Calculated properties

Q: What does r²SCAN give for Pd₃Si₃Ti (Immm)?
A: The atomic volume is 15 Å^3/atom.

Q: What does r²SCANh give for Be₄Ga₂Ge₃N₁₀Si (P2₁)?
A: The theoretical energy gap is 4.9 eV.

Q: What does optB86b-vdW give for GeSe (Pm)?
A: The crystallographic density Dx is 5.38 g/cm^3 and the ΔE vs. competing phases is 23 meV/atom.
In the lab, GeSe (orthorhombic, Pnma) shows a density of 5.6 g/cm³ (298 K).

Task: estimate the r²SCAN+rVV10 result for F₂NRu (Pmma).
Answer: crystallographic density Dx 4.41 g/cm^3, ΔE vs. competing phases 147 meV/atom, E_coh per atom 4.43 eV per atom and total density of states (TDOS) at EF 0.32 per eV per atom

Q: What does r²SCAN give for BNiPd₅ (Cm)?
A: The crystallographic density Dx is 10.55 g/cm^3, the ΔE vs. competing phases is 68 meV/atom, the E_coh per atom is 4.60 eV per atom and the total density of states (TDOS) at EF is 0.49 per eV per atom.

Task: estimate the r²SCAN+rVV10 result for Cu₂HgO₄ (P1̄).
Answer: formation energy -0.5 eV per atom

Task: estimate the GGA-PBEsol result for MnNb₃ (Pm3̄n).
Answer: K0 169 GPa

Q: What does r²SCAN give for In₂SnTi (P6̄2m)?
A: The largest site-resolved magnetic moment is 0.79 μB, the magnetization is 0.00 T, the absolute DOS spin polarization at EF is 0.00 % and the ferromagnetic stabilization energy relative to the lowest competing magnetic order is -18 meV per magnetic atom.

Q: What does r²SCAN give for LaNbO (Pmmn)?
A: The crystallographic density Dx is 7.81 g/cm^3, the ΔE vs. competing phases is 90 meV/atom, the E_coh per atom is 6.36 eV per atom and the total density of states (TDOS) at EF is 0.70 per eV per atom.

Q: What does r²SCAN give for NSc₃Zr (Pm3̄m)?
A: The magnetic moment per atom is 0.0 Bohr magnetons per atom.

Task: estimate the r²SCAN result for CuGaTi₆ (P4/mmm).
Answer: atomic volume 16 Å^3/atom

Q: What does r²SCAN+U give for CuLu₃O₆ (Ibca)?
A: The magnetic moment per atom is 0.0 Bohr magnetons per atom.